Relaxed structures from a DFT study of a Si vacancy near the interface of HfO2/SiO2 on Si0.75Ge0.25(001) strained to Si

They can include metastable forms and reference structures, such as a clean host or a free molecule. Learned potentials proposed many of the starting structures, and made any amorphous part.

A periodic cell (Ge44H8Hf66O260Si199, charge -1, net moment 1 μB), relaxed in HSE06:
577
Lattice="10.8885 10.8885 0 -10.8885 10.8885 0 1.0626 -0.3853 38.1647" pbc="T T T"
O -2.543 8.101 0.131
O 2.84 13.648 0.102
O -8.059 13.666 0.069
Si -6.875 9.322 0.195
Si -1.442 9.288 0.227
Si -6.834 14.729 0.238
O -2.561 19.006 0.152
Si -1.402 20.143 0.23
Si 1.613 1.734 0.337
Si 1.976 7.047 0.325
Si 4.063 9.369 0.315
Si 4.041 14.746 0.251
Si 1.961 17.904 0.293
Si -3.693 7.004 0.429
Si 1.592 12.633 0.354
Si -3.33 12.747 0.447
Si -3.67 17.856 0.431
Si -1.733 3.578 0.534
Si 7.508 12.694 0.527
Si -1.698 14.501 0.477
Si 0.227 8.16 1.527
Ge -8.007 10.917 1.509
Si 0.257 19.017 1.534
Ge -5.332 8.239 1.617
Ge 2.826 10.939 1.565
Si -2.448 10.972 1.647
Si -5.174 13.63 1.596
Si 5.677 13.665 1.637
Si 3.067 5.481 1.654
Ge 5.593 8.164 1.655
Si 8.514 10.927 1.655
Si 3.062 16.395 1.66
Ge 0.088 2.739 1.789
Ge -2.597 5.402 1.761
Ge 0.055 13.636 1.794
Ge -2.576 16.261 1.768
Si -6.287 11.962 2.861
Ge 1.638 4.123 3.036
Si -1.155 6.871 2.98
Si -9.321 9.522 2.971
Si 1.51 9.528 2.993
Ge 7.019 9.603 2.989
Ge -4.257 9.998 2.956
Si 4.297 12.256 2.951
Ge 1.549 15.097 3.014
Si -1.068 17.664 2.98
Si -6.554 6.838 3.106
Si 4.337 6.777 3.125
Si -3.963 14.936 3.149
Si -1.111 1.277 3.188
Si -3.981 4.101 3.157
Si -1.171 12.18 3.191
Ge -2.68 8.355 4.32
Ge -7.75 13.423 4.333
Si -2.539 2.71 4.426
Si 0.191 5.504 4.417
Si 2.91 8.189 4.37
Si -7.899 8.272 4.411
Si 5.611 10.923 4.385
Ge 2.931 13.62 4.366
Ge -2.478 19.032 4.359
Si -5.247 5.498 4.517
Si -10.602 10.829 4.468
Si 0.23 10.846 4.475
Si -2.639 13.503 4.488
Si -5.234 16.32 4.521
Si 0.198 16.385 4.464
Si 1.565 6.832 5.741
Ge -4.187 11.974 5.65
Si 1.596 17.766 5.738
Si -1.151 4.096 5.772
Si -3.873 6.878 5.82
Si -1.199 9.544 5.775
Si 4.28 9.537 5.768
Si -6.466 9.667 5.772
Si -9.244 12.218 5.795
Si 1.574 12.252 5.801
Si 6.978 12.253 5.751
Si -6.57 14.904 5.804
Si -1.195 14.94 5.766
Si 4.257 15.003 5.779
Si -3.847 17.694 5.819
Si -1.128 20.397 5.767
Si 0.241 2.723 7.125
Ge 2.915 5.431 7.121
Si -2.485 5.493 7.143
Ge 0.155 8.138 7.135
Ge 8.366 10.882 7.122
Si -5.239 13.542 7.143
Ge 5.611 13.61 7.135
Si -5.247 8.218 7.189
Si 5.658 8.178 7.154
Si -7.884 10.908 7.183
Ge -2.562 10.918 7.155
Si 2.955 10.924 7.158
Si 0.195 13.617 7.159
Si -2.488 16.33 7.172
Ge 2.906 16.378 7.159
Ge 0.197 19.029 7.171
Si -1.133 1.365 8.495
Ge -3.89 4.131 8.521
Si 1.547 4.092 8.537
Si -6.569 6.818 8.546
Si 4.315 6.788 8.512
Si 7.011 9.525 8.544
Ge -9.309 9.564 8.548
Ge 1.547 9.557 8.519
Si -1.156 12.253 8.529
Ge -3.915 14.958 8.511
Si 1.537 14.992 8.534
Si -1.17 6.795 8.589
Si -3.863 9.526 8.579
Si -6.577 12.283 8.578
Si 4.289 12.255 8.571
Si -1.165 17.671 8.583
Ge -2.52 2.698 9.918
Si 2.948 2.787 9.899
Si 0.207 5.438 9.931
Si 5.628 5.445 9.922
Si -5.261 5.463 9.942
Ge 2.956 8.155 9.919
Si 8.361 8.173 9.926
Si -5.195 10.915 9.93
Si 0.142 10.883 9.905
Si 5.69 10.908 9.914
Si 11.035 10.887 9.902
Ge -2.533 13.582 9.949
Si 2.942 13.677 9.887
Si 0.206 16.329 9.944
Ge -7.924 8.165 9.961
Si -2.527 8.171 9.951
Si 1.55 1.389 11.121
Si 1.553 12.272 11.117
Si -1.185 4.105 11.267
Si 4.304 4.109 11.349
Si -3.905 6.818 11.281
Si 1.561 6.797 11.311
Si 6.978 6.816 11.256
Si -1.192 9.536 11.349
Si 4.37 9.543 11.257
Si 9.691 9.539 11.335
Si -6.512 9.557 11.28
Si -1.188 14.996 11.275
Si 4.305 14.991 11.345
Si 1.559 17.686 11.325
Si -3.888 12.223 11.397
Si 7.005 12.227 11.371
Ge 0.167 2.65 12.533
Ge -7.934 10.987 12.498
Ge 2.96 10.98 12.488
Ge 0.169 13.535 12.531
Ge -2.559 5.463 12.679
Si 2.975 5.53 12.695
Ge -5.203 8.184 12.742
Si 0.208 8.169 12.671
Ge 5.681 8.177 12.725
Si 5.661 13.61 12.745
Ge -2.563 16.361 12.674
Si 2.977 16.414 12.698
Si 0.2 19.064 12.67
Si -2.551 10.855 12.797
Si 8.334 10.858 12.782
Si -5.232 13.615 12.755
Ge 1.561 4.068 13.872
Si -9.249 9.585 13.863
Si 1.645 9.583 13.86
Ge 1.562 14.952 13.873
Si -1.151 6.839 14.062
Si -6.607 12.215 14.064
Si -1.119 12.198 14.056
Si 4.288 12.209 14.054
Si 9.764 12.196 14.051
Si -3.909 14.989 14.143
Si 6.98 14.981 14.142
Si -1.155 17.732 14.06
Si -6.654 6.907 14.179
Si 4.234 6.909 14.175
Ge -3.854 9.512 14.343
Ge 7.031 9.511 14.325
Si 2.632 2.493 15.22
Si 0.015 5.199 15.214
Si 2.639 13.377 15.218
Si 0.015 16.09 15.21
Si 0.544 0.17 15.284
Si -2.187 2.958 15.304
Si -7.635 8.766 15.337
Si 3.258 8.767 15.336
Si 0.551 11.056 15.283
Si -2.185 13.851 15.303
Si -5.044 5.749 15.437
Si 5.843 5.753 15.438
Si -5.837 10.414 15.38
Si 5.056 10.413 15.375
Si -2.638 7.818 15.62
Si 8.249 7.822 15.618
O 1.555 1.374 15.728
O 1.57 12.252 15.728
O -1.085 4.091 15.779
O -1.084 14.984 15.78
O -3.819 6.731 15.887
O 7.061 6.743 15.889
H 0.772 5.804 16.33
H 0.772 16.698 16.324
O 3.054 3.286 16.574
O -2.729 13.089 16.646
O 8.161 13.085 16.648
O 3.061 14.169 16.572
O 0.307 10.239 16.692
O 0.304 21.132 16.695
O 2.482 8.649 16.814
H -5.6 10.838 16.791
H 5.302 10.838 16.783
O 2.478 19.539 16.815
O 5.13 5.386 16.86
O 5.133 16.271 16.86
O -1.989 8.06 17.119
O -1.99 18.952 17.116
Si 1.281 9.36 17.662
Si 1.278 20.251 17.663
Si 2.586 3.375 18.113
Si -3.028 13.598 18.147
Si 7.861 13.596 18.149
Si 2.588 14.262 18.11
O -4.42 14.418 18.072
O 6.468 14.415 18.075
O 1.068 3.977 18.236
O -0.846 5.91 18.174
O 1.069 14.866 18.23
O -0.845 16.801 18.17
Si 5.312 4.639 18.268
Si 5.314 15.526 18.268
Si -1.094 7.498 18.354
O 0.336 8.25 18.365
Si -1.096 18.389 18.352
O 0.333 19.141 18.366
O -1.666 3.469 18.635
O -1.666 14.359 18.632
O 3.823 4.211 18.778
Si -0.388 4.483 18.804
O -8.93 10.262 18.826
O 1.96 10.261 18.825
O -8.224 12.792 18.75
O 2.664 12.793 18.75
O 3.823 15.1 18.777
Si -0.387 15.373 18.799
O -3.409 12.375 19.11
O 7.48 12.372 19.111
O -4.95 5.563 19.446
O 5.937 5.564 19.446
Si -8.836 11.638 19.675
Si 2.052 11.637 19.674
O -1.864 7.748 19.79
O -1.866 18.636 19.789
O 0.547 1.251 20.048
O 0.547 12.137 20.046
O -4.233 10.073 20.134
O 6.656 10.072 20.135
O -0.179 4.705 20.38
Si -3.365 11.432 20.405
Si 7.525 11.431 20.406
O -0.178 15.595 20.375
O -1.776 11.132 20.624
O 9.113 11.132 20.625
Si -4.518 5.183 20.96
O -7.977 11.461 21.026
O 2.911 11.461 21.025
Si -4.519 16.071 20.959
Si -0.508 1.02 21.22
Si -0.508 11.908 21.218
O -3.079 15.418 21.249
O -3.079 4.529 21.25
Si -1.697 7.98 21.386
Si -1.698 18.869 21.385
Hf -4.9 8.79 21.453
Hf 5.988 8.79 21.453
O -5.625 15.05 21.596
O 5.263 15.05 21.595
O -4.526 6.653 21.663
O 6.362 6.653 21.663
O 3.234 5.76 21.834
O -0.543 8.94 21.79
O -3.837 12.1 21.79
O 7.053 12.099 21.791
O 3.233 16.65 21.833
O -0.543 19.828 21.789
Hf -1.187 4.455 21.987
O -6.744 8.227 22.041
O 4.144 8.227 22.044
Hf -1.186 15.344 21.982
O -0.865 2.404 22.062
O -0.864 13.292 22.06
O -1.581 6.566 22.231
O -3.048 8.548 22.198
O 7.841 8.548 22.197
O -1.581 17.454 22.229
O 2.84 3.148 22.333
O 1.549 7.706 22.317
O 2.84 14.037 22.332
O 1.549 18.596 22.316
Si 3.874 4.37 22.356
Si 3.873 15.259 22.355
O 0.152 0.275 22.5
Si 3.008 7.19 22.536
O 0.152 11.163 22.499
Si 3.008 18.079 22.534
O -5.477 10.25 22.738
O 5.41 10.251 22.737
Hf -7.766 11.924 22.933
Hf 3.123 11.923 22.932
O 0.376 4.8 23.313
Hf 0.692 9.235 23.298
O 0.376 15.688 23.31
Hf 0.692 20.124 23.297
O -8.299 9.959 23.447
O 2.589 9.958 23.447
Hf -3.322 6.628 23.485
Hf -3.323 17.516 23.483
Hf -4.32 11.734 23.681
Hf 6.569 11.734 23.681
O -6.01 12.818 23.732
O 4.879 12.819 23.733
O 1.576 1.82 23.885
O 1.576 12.707 23.883
O 3.829 4.6 24.011
O -4.429 5.004 23.988
O 3.829 15.49 24.009
O -4.431 15.894 23.988
Hf -0.461 1.542 24.115
O -2.046 4.861 24.11
Hf -0.461 12.43 24.112
O -2.046 15.75 24.107
O 3.34 7.21 24.208
O -5.018 7.603 24.209
O 5.87 7.603 24.208
O -2.493 12.867 24.162
O 8.396 12.868 24.164
O 3.34 18.101 24.206
Hf 1.833 3.829 24.34
Hf -6.451 9.192 24.29
Hf 4.437 9.192 24.289
Hf 1.833 14.717 24.338
O 0.563 7.826 24.826
O 0.562 18.716 24.825
Hf -0.475 6.03 24.891
O -2.173 7.434 24.944
O -0.257 10.61 24.897
O 10.633 10.611 24.9
Hf -0.476 16.919 24.888
O -2.173 18.324 24.941
O -4.677 10.153 25.055
O 6.212 10.152 25.054
Hf 5.031 5.915 25.154
O -7.186 11.216 25.235
O 3.705 11.215 25.233
Hf -3.401 14.493 25.176
Hf 7.488 14.492 25.179
Hf 5.032 16.803 25.152
O 0.107 3.06 25.424
O 0.107 13.948 25.421
O 1.365 5.482 25.617
O 1.365 16.371 25.614
O -4.325 12.564 25.685
O 6.563 12.563 25.686
Hf -6.363 13.071 25.868
Hf 4.526 13.07 25.869
O 2.704 3.005 26.055
O 2.704 13.892 26.051
O -5.315 14.893 26.093
O 5.573 14.892 26.094
Hf 2.147 7.312 26.175
O -7.189 8.771 26.189
O 3.7 8.77 26.188
Hf 2.146 18.203 26.172
O -4.201 6.263 26.493
O 6.687 6.267 26.491
O 3.745 6.021 26.672
O -2.287 9.761 26.683
O 8.6 9.763 26.681
O 3.743 16.911 26.667
O -1.11 5.994 26.768
O -1.111 16.884 26.765
Hf -2.596 7.574 26.945
Hf 8.293 7.577 26.942
Hf -4.07 10.64 26.917
Hf 6.817 10.641 26.916
O 1.451 0.769 27.024
O 1.274 9.115 27.037
Hf -0.368 10.422 26.952
Hf 10.52 10.423 26.955
O 1.451 11.655 27.017
O 1.275 20.006 27.037
O -2.913 3.747 27.073
Hf -7.876 10.466 27.078
Hf 3.013 10.464 27.076
O -2.912 14.641 27.07
O -0.966 1.451 27.209
O -0.966 12.338 27.206
Hf 0.93 2.706 27.326
Hf 0.93 13.593 27.323
O -6.204 11.785 27.51
O 4.687 11.781 27.51
O -4.393 8.822 27.726
O 6.497 8.822 27.727
Hf -4.385 4.912 28.061
Hf -4.386 15.805 28.059
O 1.935 6.895 28.23
O -0.922 7.928 28.184
O 1.934 17.786 28.227
O -0.921 18.82 28.179
O -3.637 12.026 28.342
O 7.254 12.024 28.343
O -0.511 3.91 28.363
O -0.509 14.798 28.357
O 2.234 3.779 28.485
Hf -2.024 13.384 28.54
Hf 8.866 13.382 28.546
O 2.236 14.669 28.476
O -5.988 14.569 28.631
O 4.902 14.563 28.633
Hf 3.372 5.462 28.66
O -2.871 6.166 28.706
Hf 3.37 16.353 28.651
O -2.871 17.062 28.704
Hf -0.939 5.853 28.912
Hf -0.939 16.742 28.908
O -5.681 6.394 29.004
O 5.21 6.395 29.009
O -8.122 9.712 29.042
O 2.767 9.711 29.038
O -0.272 10.322 29.03
O 10.615 10.323 29.033
Hf 0.825 8.503 29.142
Hf 0.824 19.394 29.142
Hf -5.303 12.768 29.364
Hf 5.59 12.764 29.368
O 0.911 1.865 29.524
O 0.921 12.751 29.512
Hf -5.135 8.33 29.556
Hf 5.762 8.332 29.558
O 7.292 14.348 29.573
O -3.597 14.353 29.568
O -5.491 10.484 29.814
O 5.399 10.482 29.815
O -7.168 12.395 30.058
O 3.724 12.39 30.057
O 0.169 6.93 30.273
O 0.169 17.819 30.269
Hf 2.345 2.967 30.37
O -1.621 12.759 30.423
O 9.259 12.752 30.432
Hf 2.354 13.854 30.359
O 2.885 5.1 30.541
O -3.524 8.194 30.534
O 7.371 8.216 30.544
O 2.89 15.988 30.532
Hf -7.283 10.364 30.693
Hf 3.603 10.361 30.69
Hf 0.001 11.369 30.74
Hf 10.885 11.366 30.749
O -1.352 4.641 30.919
O -1.352 15.536 30.904
O 0.897 9.351 31.046
O 0.89 20.239 31.048
O -6.481 8.481 31.067
O 4.408 8.479 31.063
O -5.045 13.388 31.401
O 5.849 13.376 31.409
Hf -2.967 14.128 31.559
Hf 7.922 14.123 31.567
O 1.94 0.836 31.76
O 1.054 3.681 31.831
O 1.939 11.728 31.762
O 1.058 14.57 31.811
Si -0.314 4.491 32.137
Si -3.183 8.396 32.098
Si 7.708 8.402 32.11
Si -0.311 15.378 32.118
O 3.5 3.381 32.228
O -3.823 4.916 32.249
O 3.506 14.269 32.218
O -3.819 15.809 32.25
Hf 0.267 7.864 32.315
Hf 0.266 18.748 32.314
O 2.394 7.209 32.427
O -1.722 7.839 32.351
O -1.017 10.975 32.424
O 9.875 10.98 32.442
O 2.392 18.096 32.422
O -1.722 18.725 32.359
O -3.429 9.943 32.462
O 7.466 9.945 32.497
Hf 2.509 5.183 32.629
Hf 2.512 16.068 32.614
Si -6.066 13.481 32.673
Si 4.823 13.479 32.678
O 0.347 5.81 32.776
O -3.083 12.583 32.772
O 7.813 12.588 32.796
O 0.348 16.692 32.767
O -4.383 7.583 32.922
O 6.502 7.584 32.923
O -7.686 9.832 32.873
O 3.205 9.833 32.862
O -6.643 11.996 33.023
O 4.243 11.998 33.032
O 4.727 5.947 33.111
Hf -6.845 7.943 33.143
Hf 4.05 7.947 33.136
Si -2.486 11.125 33.071
Si 8.41 11.131 33.1
O 4.728 16.835 33.103
O -1.123 3.589 33.248
Si -8.153 11.357 33.153
Si 2.735 11.355 33.154
O -1.12 14.465 33.22
Si -4.513 5.934 33.259
Si 6.375 5.934 33.262
O -5.462 14.188 34.009
O 5.42 14.187 34.017
O 0.278 8.717 34.102
O 0.285 19.596 34.102
O 1.908 0.789 34.46
O 1.914 11.663 34.469
O 2.426 5.209 34.585
O 2.426 16.058 34.568
O -3.708 5.834 34.671
O -2.633 10.942 34.689
O 8.265 10.953 34.721
O -3.71 16.726 34.675
Si -0.911 3.432 34.911
Si -0.91 14.31 34.884
O 3.414 7.605 34.987
O 3.405 18.452 34.984
O 0.616 2.882 35.245
O 0.611 13.753 35.229
O -1.639 7.457 35.407
O -2.109 13.381 35.39
O 8.79 13.383 35.429
O -1.265 15.785 35.42
O -1.637 18.34 35.41
O 3.483 2.524 35.479
O -1.271 4.904 35.455
Si -0.151 8.143 35.542
O 3.481 13.403 35.491
Si -5.78 13.662 35.539
Si -0.141 19.009 35.537
Si 1.951 1.95 35.602
Si -2.416 6.057 35.644
Si 2.429 6.452 35.616
O -4.699 12.431 35.648
Si 1.948 12.831 35.605
Si 5.104 13.664 35.55
Si -2.406 16.934 35.636
Si 2.421 17.293 35.607
Si -3.086 12.116 35.7
Si 7.806 12.123 35.736
O 6.194 12.443 35.67
O 0.928 6.994 35.886
O 0.92 17.839 35.863
O -0.105 9.214 36.789
O -5.437 14.643 36.792
O 5.433 14.652 36.803
O -0.069 20.066 36.793
O 1.87 1.242 37.05
O 2.82 5.87 37.081
O -3.044 6.002 37.134
H -5.17 9.493 37.138
O 1.861 12.138 37.06
O 2.782 16.687 37.073
O -3.011 16.856 37.134
O -2.746 11.667 37.196
O 8.121 11.672 37.24
H 5.768 9.546 37.261
H -0.19 3.623 37.372
H -0.106 14.603 37.353
O -6.941 7.854 37.901
O 4.006 7.889 38.015
